## O vacancy near the interface between amorphous Al$_2$O$_3$ and monolayer MoS$_2$, Al$_2$O$_3$ on top, z = 5.3 Å into a-Al$_2$O$_3$ (z = 0 at interface 2), bonding neighbors: 3 Al
HSE06+D3(BJ) results
remark: one site in one model; one charge is only metastable; a nearby site is lower; a lower state of another sort isn't counted; not converged with the cell's size; a lower structure may be missing; this method missed its lab check; includes rebonding
mass-weighted distortion ΔQ (+2/0): 11.0 amu^½ Å

## splitting of CHCHC* into CHC* and CH* on the Ni$_2$Al$_3$(10$\bar{1}$1) surface with aluminum as the outermost layer
rev-vdW-DF2 results
remark: this method missed its lab check; a much lower path may exist
E$_{TS}$ − E$_{IS}$, with the adsorbed reactant as initial state: 1.45 eV

## gaseous SbEtCl2, name: dichloro(ethyl)antimony
G0W0@ωB97X-D3(BJ)//ωB97X-D3(BJ) results
E$_B$ of occupied level 1 (numbered from the HOMO, degenerate levels grouped): 9.6 eV

## amorphous Al$_2$O$_3$ bearing 7.2 OH groups per square nanometer, C atom (bonded to 3 H and O; C-O 1.44 Å) of intact adsorbed SiPh(OMe)3, adsorbed at an areal density of 0.45/nm²
r2SCAN on r2SCAN+rVV10 geometries results
remark: one small patch, and a learned potential made the glass; the surface is metastable, as it has a lower form
initial-state Bader charge of C (no core hole): 0.45 e
final-state Bader charge of C, including the core-hole charge: -0.56 e
screening electrons gained by the adsorbate with the core hole (Bader count, which overstates charge transfer): 0.06

## monoclinic HfO2 [P21/c], Sc on Hf's site, charge +1, spin 1, about C1 symmetry, nucleus: O with 1 Sc at 2.16 Å and 2 Hf at 2.16 to 2.23 Å, with the most spin
r2SCAN on HSE06 geometries results
remark: a lower, rearranged state exists
¹⁷O quadrupolar coupling constant C$_Q$: -12.4 MHz
N↑ − N↓ in the atom's Voronoi cell: 0.708 electrons

## cyclo[C(CH$_2$CH$_3$)CH$_2$CH$_2$CH$_2$CH]* on Ir(100)
detailed balance with unit sticking on rev-vdW-DF2 results
remark: this method missed its lab check on binding energies
log10(k$_{des}$/s⁻¹) at 200 °C: -1.4
log10(k$_{des}$/s⁻¹) at 300 °C: 2.0
log10(k$_{des}$/s⁻¹) at 400 °C: 4.4

## thermal ALD of nickel on a Ni(111) surface from Ni(tmeda)Cl$_2$ (tmeda = N,N,N',N'-tetramethylethylenediamine) followed by NH$_3$, doses: 10 Pa for 2 s then 100 Pa for 10 s, with 5 s purges, tmeda: tetramethylethylenediamine
a mean-field microkinetic model on RPBE//rev-vdW-DF2 (worse than guessing on published processes) results
remark: this model missed its lab check; depends on steps whose barriers are unknown; the model has no sink for the precursor's carbon, so any that stays limits growth; the precursor may be bound too weakly, as this method favours another spin; saturation is unsure, as dense layers rebuild the surface; no growth of Ni, with solid C favoured; that may be false, as this functional puts deposition too far uphill
net Ni deposition per ALD cycle at 100 °C: 0.00 atoms/nm²
net Ni deposition per ALD cycle at 200 °C: 0.00 atoms/nm²
net Ni deposition per ALD cycle at 300 °C: 0.028 atoms/nm²

## Pt on Zr's site in amorphous Ni50Zr50, mean over sites
RPBE on r2SCAN geometries results
remark: the same calculation in r2SCAN missed its lab check; a learned potential made the glass; only 1 site gave a value; sites were chosen for an easy hop of the host's atom
vacancy-hop activation energy relative to Zr self-diffusion (migration barrier difference minus binding energy): 0.71 eV

## transition state for the gas-phase ligand-exchange reaction GeH$_2$(CH$_3$)$_2$ + Al(CH$_3$)$_3$ → GeH(CH$_3$)$_3$ + AlH(CH$_3$)$_2$, on the singlet potential energy surface
ωB97X-D3(BJ) results
distance between the Al and H atoms of the bond being made: 1.66 Å
Al–H Mayer bond order (forming bond): 0.50

## antiferrodistortive strontium titanate, Pt-for-Ti substitution, charge +1, spin 1/2, about C1 symmetry, nucleus: O with 1 Pt at 1.93 Å, 1 Ti at 2.07 Å and 2 Sr at 2.65 to 2.68 Å, 1.93 Å from the atom with the most spin
HSE results
remark: some of the distortion may be the host's own
l = 1 component of the spin population in the atom's PAW sphere: 0.119 electrons

## Ru(cyclo[CCHCHCHCHCH]) adsorbed on Ru/Si-terminated CsCl-type RuSi(110) precovered with 14.4 Si per nm², 0.97 nm² of surface per periodic cell
RPBE//rev-vdW-DF2 results
remark: the same calculation in rev-vdW-DF2 missed its lab check on clean surfaces; the surface itself rearranges
E$_{form}$ (ref. Ru(s), CH$_4$(g), H$_2$(g)): 7.37 eV

## the gas-phase ligand exchange InH(CH3)2 + SiH4 → InH2(CH3) + SiH3CH3
ωB97M-V//ωB97X-D3(BJ) results
remark: not checked against measurements
ΔH$_r$(T = 298 K): -21.7 kJ/mol
molar Gibbs energy change on reaction at 100 °C and a pressure of 1 bar: -25.1 kJ/mol
molar Gibbs energy change on reaction at 200 °C and a pressure of 1 bar: -26.6 kJ/mol
molar Gibbs energy change on reaction at 300 °C and a pressure of 1 bar: -28.1 kJ/mol
molar Gibbs energy change on reaction at 400 °C and a pressure of 1 bar: -29.7 kJ/mol

## acid hydrolysis of the Si-C bond of SiF$_3$-C$_2$H$_5$ by H$_3$O⁺ in water (cluster model of an as-deposited or plasma-treated low-k film), 3 added explicit waters, c(etchant) = 1 mol/L, along the associative path
DLPNO-CCSD(T)/CBS//B3LYP-D4 plus ωB97M-V/SMD solvation results
remark: this method missed its lab check; the change with temperature is unreliable; probably too high, as the hydronium must stay beside the bond
log10 of the per-bond transition state theory rate in s⁻¹ at 80 °C in 1 M etchant: -17.8
log10 of the per-bond transition state theory rate in s⁻¹ at 160 °C in 1 M etchant: -14.2

## the reactant complex of the gas-phase reaction Hf(MeCp)2(CH3)2 + Si(OH)2(OSiH3)2 → Hf(OSi(OH)(OSiH3)2)(MeCp)2(CH3) + CH4, singlet; second reactant: a molecular model of a geminal silanol; surface modeled: silica
PBE0-D3(BJ)//ωB97X-D3(BJ) results
remark: not checked against measurements
enthalpy change from the free reactants at 298 K: -32.5 kJ/mol

## Al vacancy near the pseudomorphic Al$_{0.5}$Ga$_{0.5}$N/GaN(0001) interface, 6.0-Å depth in Al$_{0.5}$Ga$_{0.5}$N relative to interface 2, where Al$_{0.5}$Ga$_{0.5}$N meets the (000$\bar{1}$) N-face of GaN, 4 bonds to N
HSE results
remark: one site in one model; the defect moves or rebonds away from this site; this method missed its lab check
Fermi-contact term A$_{iso}$ for N-14, atom of highest spin density, q = +2: 53.4 MHz

## gaseous TaCl4(OAc), name: (acetato)tetrachlorotantalum
G0W0@ωB97X-D3(BJ)//ωB97X-D3(BJ) results
remark: not checked against measurements
E$_B$ of occupied level 25 (numbered from the HOMO, degenerate levels grouped): 34.7 eV